Simulation summary

Formula & Symmetry & System & Theory & Remark & Result \\
\hline
tetragonal NiAlNO(100) slab & #129 & t$_{film}$ = 7.1 Å & PBEsol & - & density of states N(E) averaged over approximately E$_{F}$ ± 0.2 eV 0.513 states/eV per atom \\
orthorhombic calcium scandium oxide (CaSc$_{2}$O$_{4}$) & #63 & In-on-Ca substitution ($\mathrm{In_{Ca}}$), 1/6 substitution & LAK & doubtful: it includes the strain energy of another functional's geometry & substitution energy 5.4 eV \\
monoclinic TiTa$_{2}$Se$_{4}$ (titanium tantalum selenide) & #12 & (010)-oriented surface, t$_{film}$ = 8.5 Å & PET-OMat-S (machine-learned potential) & - & surface energy 0.9 J m⁻² \\
tetragonal intermetallic Fe$_{3}$Pt$_{2}$Ni$_{3}$ & #99 & neutral missing Pt atom ($\mathrm{v_{Pt}}$) (next to 8 Fe and 4 Ni), 32-atom supercell & BEEF-vdW & - & density of states N(E) averaged over approximately E$_{F}$ ± 0.4 eV 1.003 states/eV per atom; spin polarization near E$_{F}$ -52.20 %; total spin magnetic moment of the cell 43.88 Bohr magnetons; highest spin moment of any atom 2.939 Bohr magnetons \\
cubic Sc$_{6}$In$_{2}$N (scandium indium nitride) & #225 & (111)-oriented surface, t$_{film}$ = 5.1 Å & PBEsol & - & surface energy 1.4 J m⁻² \\
cubic Ra$_{2}$ZnTeO$_{6}$ & #225 & - & r2SCAN & - & cell parameter a 8.277 Å \\
triclinic Cs$_{2}$Ti$_{2}$Te$_{3}$Se & #1 & - & r2SCAN & doubtful & reciprocal of the direction-averaged inverse hole effective mass 4.273 m_0 \\
monoclinic intermetallic In$_{2}$Sn(001) slab & #12 & t$_{film}$ = 19.5 Å & r2SCAN & - & mean nearest-neighbour distance 3.146 Å; film thickness (nucleus to nucleus) 17.76 Å; minimum nearest-neighbour distance 3.002 Å \\